Calculated properties

When (1-ethyl-1,4-cyclohexadiene)(ethylbenzene)ruthenium adsorbed on β-Si3N4(0001) surface terminated with 6.0 OH nm⁻² and 6.0 NH nm⁻² (simulation cell cross-section 1.50 nm²) is calculated with r2SCAN+rVV10 (remark: the slab has a lower form), the adsorption-induced change in cell dipole moment, positive with the positive end outward is 0.71 e Å, the adsorption-energy ZPE correction is 0.04 eV and the harmonic-limit adsorption entropy at 250 °C, 1 bar is -200 J/(mol K).
When dicarbonyl(cyclopentadienyl)cobalt adsorbed on pristine TiN(100) (simulation cell cross-section 1.16 nm²) is calculated with r2SCAN+rVV10 (remark: the adsorbed molecule has a nearly broken bond), the adsorption-induced change in cell dipole moment, positive with the positive end outward is -0.75 e Å, the work function change upon adsorption is 1.15 eV, the adsorption-energy ZPE correction is -0.09 eV and the harmonic-limit adsorption entropy at 250 °C, 1 bar is -181 J/(mol K).
When TaCl5 adsorbed on clean Mo(110) (simulation cell cross-section 1.12 nm²) is calculated with r2SCAN+rVV10, the adsorption-induced change in cell dipole moment, positive with the positive end outward is -0.40 e Å, the work function change upon adsorption is 0.60 eV, the adsorption-energy ZPE correction is 0.00 eV and the harmonic-limit adsorption entropy at 250 °C, 1 bar is -182 J/(mol K).
We ran r2SCAN+rVV10 on 2,2,6,6-tetramethyl-3,5-heptanedione (enol) adsorbed on clean Cu(111) (simulation cell cross-section 1.48 nm²) and found that its adsorption-induced change in cell dipole moment, positive with the positive end outward is 0.88 e Å, its work function change upon adsorption is -1.08 eV, its adsorption-energy ZPE correction is -0.05 eV and its harmonic-limit adsorption entropy at 250 °C, 1 bar is -175 J/(mol K).
We ran r2SCAN+rVV10 on WOCl4 adsorbed on amorphous Al2O3 with 7.2 OH/nm² (simulation cell cross-section 1.11 nm²) (remark: includes a surface proton's move; one patch of a glass that a learned potential made; the slab has a lower form) and found that its adsorption-induced change in cell dipole moment, positive with the positive end outward is -0.29 e Å, its adsorption-energy ZPE correction is 0.08 eV and its harmonic-limit adsorption entropy at 250 °C, 1 bar is -194 J/(mol K).
When butanal adsorbed on clean W(110) (simulation cell cross-section 1.13 nm²) is calculated with r2SCAN+rVV10, the adsorption-induced change in cell dipole moment, positive with the positive end outward is 0.46 e Å, the work function change upon adsorption is -0.74 eV, the adsorption-energy ZPE correction is -0.03 eV and the harmonic-limit adsorption entropy at 250 °C, 1 bar is -202 J/(mol K).
We ran r2SCAN+rVV10 on MoCl5 adsorbed on amorphous SiO2 with a methylated surface, used as a model of SiOCH, having 2.8 Si-CH3 and 1.4 OH per square nanometer (simulation cell cross-section 1.45 nm²) (remark: one patch of a glass that a learned potential made; the slab may have a lower form) and found that its adsorption-induced change in cell dipole moment, positive with the positive end outward is -0.40 e Å, its adsorption-energy ZPE correction is 0.03 eV and its harmonic-limit adsorption entropy at 250 °C, 1 bar is -183 J/(mol K).
We ran r2SCAN+rVV10 on B2H6 adsorbed on clean p(2×2)-reconstructed Ge(100) surface with asymmetric dimers (simulation cell cross-section 1.28 nm²) and found that its adsorption-induced change in cell dipole moment, positive with the positive end outward is 0.15 e Å, its adsorption-energy ZPE correction is 0.00 eV and its harmonic-limit adsorption entropy at 250 °C, 1 bar is -122 J/(mol K).
We ran r2SCAN+rVV10 on (1-ethyl-1,4-cyclohexadiene)(ethylbenzene)ruthenium adsorbed on Si(100)-(2×1), with one H on each dimer atom (1.18 nm² cell) and found that its adsorption-induced change in cell dipole moment, positive with the positive end outward is 0.31 e Å, its adsorption-energy ZPE correction is 0.01 eV and its harmonic-limit adsorption entropy at 250 °C, 1 bar is -201 J/(mol K).
We ran r2SCAN+rVV10 on H2 adsorbed on model of the native oxide film on cobalt, wurtzite CoO(0001) with bridging OH at a surface density of 5.7 nm⁻² (simulation cell cross-section 1.40 nm²) and found that its adsorption-induced change in cell dipole moment, positive with the positive end outward is 0.00 e Å, its adsorption-energy ZPE correction is 0.06 eV and its harmonic-limit adsorption entropy at 250 °C, 1 bar is -77 J/(mol K).
We ran r2SCAN+rVV10 on tricarbonyl(cycloheptatriene)molybdenum adsorbed on amorphous TiO2 with 4.1 OH/nm² (simulation cell cross-section 1.46 nm²) (remark: one patch of a glass that a learned potential made) and found that its adsorption-induced change in cell dipole moment, positive with the positive end outward is 0.42 e Å, its adsorption-energy ZPE correction is 0.03 eV and its harmonic-limit adsorption entropy at 250 °C, 1 bar is -200 J/(mol K).
When MoOF4 adsorbed on AlN(0001) surface terminated by NH2 on three quarters of the top Al and by NH3 on the remaining quarter (simulation cell cross-section 1.00 nm²) is calculated with r2SCAN+rVV10 (remark: includes a surface proton's move; the polar slab has an unscreened field), the adsorption-induced change in cell dipole moment, positive with the positive end outward is -1.33 e Å, the adsorption-energy ZPE correction is 0.05 eV and the harmonic-limit adsorption entropy at 250 °C, 1 bar is -201 J/(mol K).
We ran r2SCAN+rVV10 on H2 adsorbed on a full inhibitor layer of ethanol (bound by EtOH + OH* → C2H5O* + H2O; 5.9 per nm²) on amorphous HfO2 with 6.7 OH/nm² (simulation cell cross-section 1.19 nm²) (remark: one patch of a glass that a learned potential made; the reference surface relaxed to a lower form) and found that its adsorption-induced change in cell dipole moment, positive with the positive end outward is -0.01 e Å, its adsorption-energy ZPE correction is 0.09 eV and its harmonic-limit adsorption entropy at 250 °C, 1 bar is -97 J/(mol K).
We ran r2SCAN+rVV10 on bis(dimethylamino)dimethylsilane adsorbed on W native oxide, modeled as a-WO3 with 4.1 OH/nm² (simulation cell cross-section 1.46 nm²) (remark: one patch of a glass that a learned potential made) and found that its adsorption-induced change in cell dipole moment, positive with the positive end outward is 1.23 e Å, its adsorption-energy ZPE correction is 0.17 eV and its harmonic-limit adsorption entropy at 250 °C, 1 bar is -251 J/(mol K).
We ran r2SCAN+rVV10 on tetrakis(dimethylamido)hafnium adsorbed on amorphous Ta2O5 with 4.7 OH/nm² (simulation cell cross-section 1.27 nm²) (remark: one patch of a glass that a learned potential made; the slab has a lower form) and found that its adsorption-induced change in cell dipole moment, positive with the positive end outward is 0.38 e Å, its adsorption-energy ZPE correction is 0.18 eV and its harmonic-limit adsorption entropy at 250 °C, 1 bar is -287 J/(mol K).
When dichlorobis(cyclopentadienyl)hafnium adsorbed on clean C54-TiSi2(001) surface (simulation cell cross-section 1.57 nm²) is calculated with r2SCAN+rVV10 (remark: the adsorbed molecule has a nearly broken bond; the slab has a lower form), the adsorption-induced change in cell dipole moment, positive with the positive end outward is -0.04 e Å, the work function change upon adsorption is 0.01 eV, the adsorption-energy ZPE correction is -0.06 eV and the harmonic-limit adsorption entropy at 250 °C, 1 bar is -197 J/(mol K).
We ran r2SCAN+rVV10 on (dimethylamino)trimethylsilane adsorbed on hexagonal La2O3(0001) surface with a hydroxyl density of 10.0 OH/nm² (simulation cell cross-section 1.20 nm²) (remark: the slab has a lower form; the surface has many forms, and lower ones may exist) and found that its adsorption-induced change in cell dipole moment, positive with the positive end outward is 0.13 e Å, its adsorption-energy ZPE correction is 0.05 eV and its harmonic-limit adsorption entropy at 250 °C, 1 bar is -190 J/(mol K).
We ran r2SCAN+rVV10 on tricarbonyl(trimethylenemethane)ruthenium adsorbed on bare Ru(0001) (1.01 nm² cell) (remark: the adsorbed molecule has a nearly broken bond) and found that its adsorption-induced change in cell dipole moment, positive with the positive end outward is 0.15 e Å, its work function change upon adsorption is -0.31 eV, its adsorption-energy ZPE correction is -0.21 eV and its harmonic-limit adsorption entropy at 250 °C, 1 bar is -209 J/(mol K).
We ran r2SCAN+rVV10 on MoCl5 adsorbed on OH-terminated 4H-SiC(0001) (one OH per surface Si atom) (simulation cell cross-section 0.98 nm²) (remark: on the hexagonally stacked one of this polytype's two terraces) and found that its adsorption-induced change in cell dipole moment, positive with the positive end outward is 0.28 e Å, its adsorption-energy ZPE correction is 0.02 eV and its harmonic-limit adsorption entropy at 250 °C, 1 bar is -170 J/(mol K).
When HfCl4 adsorbed on Co(0001), with a full layer of H in fcc hollows (0.84 nm² cell) is calculated with r2SCAN+rVV10, the adsorption-induced change in cell dipole moment, positive with the positive end outward is -0.01 e Å, the work function change upon adsorption is 0.01 eV, the adsorption-energy ZPE correction is 0.01 eV and the harmonic-limit adsorption entropy at 250 °C, 1 bar is -157 J/(mol K).
We ran r2SCAN+rVV10 on bis(dimethylamino)dimethylsilane adsorbed on disordered RuO2 layer on Ru(0001), with 3.8 OH per nm² (a model of ruthenium's native oxide) (1.57 nm² cell) (remark: includes a change of the surface's moments; includes a rearrangement of the surface; one patch of a glass that a learned potential made) and found that its adsorption-induced change in cell dipole moment, positive with the positive end outward is 0.93 e Å, its work function change upon adsorption is -1.06 eV, its adsorption-energy ZPE correction is 0.12 eV and its harmonic-limit adsorption entropy at 250 °C, 1 bar is -232 J/(mol K).
When HfCl4 adsorbed on clean Rh(111) (simulation cell cross-section 0.99 nm²) is calculated with r2SCAN+rVV10 (remark: r2SCAN+rVV10's magnetism here may be an artefact), the adsorption-induced change in cell dipole moment, positive with the positive end outward is -0.17 e Å, the work function change upon adsorption is 0.29 eV, the adsorption-energy ZPE correction is 0.01 eV and the harmonic-limit adsorption entropy at 250 °C, 1 bar is -176 J/(mol K).
When (dimethylamino)trimethylsilane adsorbed on amorphous InGaZnO4 with 6.9 OH/nm² (simulation cell cross-section 1.16 nm²) is calculated with r2SCAN+rVV10 (remark: one patch of a glass that a learned potential made; the slab has a lower form), the adsorption-induced change in cell dipole moment, positive with the positive end outward is 0.18 e Å, the adsorption-energy ZPE correction is 0.06 eV and the harmonic-limit adsorption entropy at 250 °C, 1 bar is -214 J/(mol K).
When HfCl4 adsorbed on bare NiSi(010), in the setting Pnma, whose b is the shortest axis (1.13 nm² cell) is calculated with r2SCAN+rVV10 (remark: includes a rearrangement of the surface; the slab has a lower form), the adsorption-induced change in cell dipole moment, positive with the positive end outward is -0.11 e Å, the work function change upon adsorption is 0.19 eV, the adsorption-energy ZPE correction is 0.04 eV and the harmonic-limit adsorption entropy at 250 °C, 1 bar is -195 J/(mol K).